{"compound": "MgCdO2", "space_group": "#166", "method": "DFT-r2SCAN", "V_zz at the Mg nucleus [×10²¹ V/m²]": 0.56, "Mg quadrupolar asymmetry parameter η_Q": 0.00, "unsigned quadrupole coupling constant (QCC) of Mg [MHz]": 2.69, "highest pure quadrupole resonance frequency of magnesium [MHz]": 0.808, "V_zz at the Cd nucleus [×10²¹ V/m²]": -4.52, "Cd quadrupolar asymmetry parameter η_Q": 0.00}
{"compound": "VWAsP", "space_group": "#31", "method": "DFT-r2SCAN", "V_zz at the V nucleus [×10²¹ V/m²]": -1.59, "V quadrupolar asymmetry parameter η_Q": 0.88, "unsigned quadrupole coupling constant (QCC) of V [MHz]": 2.00, "highest pure quadrupole resonance frequency of vanadium [MHz]": 0.392, "V_zz at the W nucleus [×10²¹ V/m²]": 16.0, "W quadrupolar asymmetry parameter η_Q": 0.08}
{"compound": "Rb2In2(Te4O10)(TeO3)2", "space_group": "#2", "method": "DFT-r2SCAN", "V_zz at the Rb nucleus [×10²¹ V/m²]": 3.52, "Rb quadrupolar asymmetry parameter η_Q": 0.96, "unsigned quadrupole coupling constant (QCC) of Rb [MHz]": 11.4, "highest pure quadrupole resonance frequency of rubidium [MHz]": 6.50}
{"compound": "MoCo5Ga4", "space_group": "#123", "method": "DFT-r2SCAN", "V_zz at the Mo nucleus [×10²¹ V/m²]": 4.84, "Mo quadrupolar asymmetry parameter η_Q": 0.00, "unsigned quadrupole coupling constant (QCC) of Mo [MHz]": 2.57, "highest pure quadrupole resonance frequency of molybdenum [MHz]": 0.772}
{"compound": "Ca6Ag3Zn", "space_group": "P21/m", "method": "DFT-r2SCAN", "V_zz at the Zn nucleus [×10²¹ V/m²]": 0.61, "Zn quadrupolar asymmetry parameter η_Q": 0.80, "unsigned quadrupole coupling constant (QCC) of Zn [MHz]": 1.79, "highest pure quadrupole resonance frequency of zinc [MHz]": 0.488}
{"compound": "V4MoSe10", "space_group": "#160", "method": "r²SCAN+rVV10", "V_zz at the Mo nucleus [×10²¹ V/m²]": -7.34, "Mo quadrupolar asymmetry parameter η_Q": 0.00, "unsigned quadrupole coupling constant (QCC) of Mo [MHz]": 3.91, "highest pure quadrupole resonance frequency of molybdenum [MHz]": 1.17}
{"compound": "Y3Cu2Zn7", "space_group": "#166", "method": "DFT-r2SCAN", "V_zz at the Cu nucleus [×10²¹ V/m²]": -1.59, "Cu quadrupolar asymmetry parameter η_Q": 0.00, "unsigned quadrupole coupling constant (QCC) of Cu [MHz]": 8.43, "highest pure quadrupole resonance frequency of copper [MHz]": 4.22}
{"compound": "Ba3GaSb3", "space_group": "#62", "method": "r²SCAN+rVV10", "V_zz at the Ga nucleus [×10²¹ V/m²]": -1.96, "Ga quadrupolar asymmetry parameter η_Q": 0.88, "unsigned quadrupole coupling constant (QCC) of Ga [MHz]": 8.09, "highest pure quadrupole resonance frequency of gallium [MHz]": 4.54}
{"compound": "Ta2Pt9Zn", "space_group": "#123", "method": "DFT-r2SCAN", "V_zz at the Zn nucleus [×10²¹ V/m²]": 1.23, "Zn quadrupolar asymmetry parameter η_Q": 0.00, "unsigned quadrupole coupling constant (QCC) of Zn [MHz]": 3.62, "highest pure quadrupole resonance frequency of zinc [MHz]": 1.09}
{"compound": "Y3Au2Ga", "space_group": "#123", "method": "DFT-r2SCAN", "V_zz at the Ga nucleus [×10²¹ V/m²]": -1.82, "Ga quadrupolar asymmetry parameter η_Q": 0.00, "unsigned quadrupole coupling constant (QCC) of Ga [MHz]": 7.51, "highest pure quadrupole resonance frequency of gallium [MHz]": 3.75}
{"compound": "Tl2TcCl4F2", "space_group": "C2/m", "method": "r²SCAN+rVV10", "V_zz at the Cl nucleus [×10²¹ V/m²]": 13.2, "Cl quadrupolar asymmetry parameter η_Q": 0.26, "unsigned quadrupole coupling constant (QCC) of Cl [MHz]": 26.2, "highest pure quadrupole resonance frequency of chlorine [MHz]": 13.2, "V_zz at the F nucleus [×10²¹ V/m²]": 11.5, "F quadrupolar asymmetry parameter η_Q": 0.14}
{"compound": "TiRhGe", "space_group": "#62", "method": "DFT-r2SCAN", "V_zz at the Ti nucleus [×10²¹ V/m²]": -1.73, "Ti quadrupolar asymmetry parameter η_Q": 0.37, "unsigned quadrupole coupling constant (QCC) of Ti [MHz]": 10.3, "highest pure quadrupole resonance frequency of titanium [MHz]": 2.18, "V_zz at the Rh nucleus [×10²¹ V/m²]": -2.47, "Rh quadrupolar asymmetry parameter η_Q": 0.82}
{"compound": "RhPd5Pt4", "space_group": "#12", "method": "DFT-r2SCAN", "V_zz at the Rh nucleus [×10²¹ V/m²]": -1.29, "Rh quadrupolar asymmetry parameter η_Q": 0.13}
{"compound": "Hf4BCS2", "space_group": "#10", "method": "DFT-r2SCAN", "V_zz at the B nucleus [×10²¹ V/m²]": 0.11, "B quadrupolar asymmetry parameter η_Q": 0.23, "unsigned quadrupole coupling constant (QCC) of B [MHz]": 0.107, "highest pure quadrupole resonance frequency of boron [MHz]": 0.054, "V_zz at the C nucleus [×10²¹ V/m²]": 0.34, "C quadrupolar asymmetry parameter η_Q": 0.58}
{"compound": "CaAu3Ge", "space_group": "I4mm", "method": "DFT-r2SCAN", "V_zz at the Ca nucleus [×10²¹ V/m²]": -0.03}
{"compound": "SrZnCoF6", "space_group": "#163", "method": "r²SCAN+U", "V_zz at the Sr nucleus [×10²¹ V/m²]": -2.74, "Sr quadrupolar asymmetry parameter η_Q": 0.00, "unsigned quadrupole coupling constant (QCC) of Sr [MHz]": 20.2, "highest pure quadrupole resonance frequency of strontium [MHz]": 3.37, "V_zz at the Zn nucleus [×10²¹ V/m²]": 1.08, "Zn quadrupolar asymmetry parameter η_Q": 0.00}
{"compound": "Fe2BP3O12", "space_group": "#176", "method": "r²SCAN+U", "V_zz at the P nucleus [×10²¹ V/m²]": 3.74, "P quadrupolar asymmetry parameter η_Q": 0.18}
{"compound": "SrRh6Sn3Si", "space_group": "P-6m2", "method": "DFT-r2SCAN", "V_zz at the Si nucleus [×10²¹ V/m²]": 0.99, "Si quadrupolar asymmetry parameter η_Q": 0.00}
{"compound": "FeVO4·H2O", "space_group": "P-1", "method": "r²SCAN+U", "V_zz at the Fe nucleus [×10²¹ V/m²]": 1.41, "Fe quadrupolar asymmetry parameter η_Q": 0.43, "V_zz at the V nucleus [×10²¹ V/m²]": 0.85, "V quadrupolar asymmetry parameter η_Q": 0.47, "unsigned quadrupole coupling constant (QCC) of V [MHz]": 1.06, "highest pure quadrupole resonance frequency of vanadium [MHz]": 0.223}
{"compound": "Ag2MoI4O14", "space_group": "#15", "method": "DFT-r2SCAN", "V_zz at the Ag nucleus [×10²¹ V/m²]": 6.77, "Ag quadrupolar asymmetry parameter η_Q": 0.50, "V_zz at the Mo nucleus [×10²¹ V/m²]": -6.58, "Mo quadrupolar asymmetry parameter η_Q": 0.77, "unsigned quadrupole coupling constant (QCC) of Mo [MHz]": 3.50, "highest pure quadrupole resonance frequency of molybdenum [MHz]": 0.961}
{"compound": "Pb4SnSe5", "space_group": "#166", "method": "r²SCAN+rVV10", "V_zz at the Sn nucleus [×10²¹ V/m²]": 0.29, "Sn quadrupolar asymmetry parameter η_Q": 0.00}
{"compound": "Sc2(HPO3)3", "space_group": "P63/m", "method": "DFT-r2SCAN", "V_zz at the Sc nucleus [×10²¹ V/m²]": -0.25, "Sc quadrupolar asymmetry parameter η_Q": 0.00, "unsigned quadrupole coupling constant (QCC) of Sc [MHz]": 1.32, "highest pure quadrupole resonance frequency of scandium [MHz]": 0.283, "V_zz at the H nucleus [×10²¹ V/m²]": 1.76, "H quadrupolar asymmetry parameter η_Q": 0.00}
{"compound": "BaSn3S4", "space_group": "#63", "method": "r²SCAN+rVV10", "V_zz at the Ba nucleus [×10²¹ V/m²]": -3.89, "Ba quadrupolar asymmetry parameter η_Q": 0.22, "unsigned quadrupole coupling constant (QCC) of Ba [MHz]": 22.2, "highest pure quadrupole resonance frequency of barium [MHz]": 11.2}
{"compound": "YPtGa5", "space_group": "#123", "method": "DFT-r2SCAN", "V_zz at the Y nucleus [×10²¹ V/m²]": -0.61, "Y quadrupolar asymmetry parameter η_Q": 0.00}